Simulation summary

When the reaction SiMe2(tBu)(NMe2) → SiMe2(tBu)* + NMe2* (SiMe2(tBu)(NMe2) = (tert-butyl)(dimethylamino)dimethylsilane) on Cu (111), bare (A = 0.88 nm² per cell) is calculated with r²SCAN+rVV10 (remark: not checked against measurements), the reaction energy (from the separated reactants to the adsorbed products) is -0.52 eV.
When the reaction GeF3Br(g) + e⁻ → GeF2Br⁻(g) + F(g) is calculated with CCSD(T)//ωB97X-D3(BJ) (remark: not checked against measurements), the thermochemical threshold energy at 0 K is 1.49 eV.